DFT results

wurtzite GaN with 4.17% Ca and 4.17% Hf on the cation sublattice (stress-free, one quasi-random Ga44Ca2Hf2N48 cell, lowest unconstrained path found for polarization reversal in 48 formula units) was studied in DFT (PBEsol) (remark: not checked against measurements), where its barrier height for polarization switching equals 101.3 meV per formula unit.